First-principles data

Task: estimate the DFT (r2SCAN) result for CaCu (Pm-3m, no. 221).
Answer: magnetization M 0.00 Bohr magnetons per atom

Task: estimate the DFT-PBEsol result for Na2CaCl4 (Pbam, no. 55).
Answer: magnetization M 0.00 Bohr magnetons per atom

Q: What does r2SCAN+rVV10 give for CsSb2Se4 (P-1, no. 2)?
A: The magnetization M is 0.00 Bohr magnetons per atom.

Task: estimate the DFT (r2SCAN) result for Ir6BeSn5B (P-62m).
Answer: magnetization M 0.00 Bohr magnetons per atom

Task: estimate the DFT (r2SCAN) result for NdCoAl4 (Pmma, no. 51) (remark: 4f moments left out).
Answer: magnetization M 0.00 Bohr magnetons per atom

Q: What does r2SCAN+rVV10 give for CsAgBr2 (Cmcm, no. 63)?
A: The magnetization M is 0.00 Bohr magnetons per atom.

Q: What does DFT (r2SCAN) give for RbMgBO3 (P213)?
A: The magnetization M is 0.00 Bohr magnetons per atom.

Task: estimate the r2SCAN+rVV10 result for T2-Mo5SiB2.
Answer: magnetization M 0.00 Bohr magnetons per atom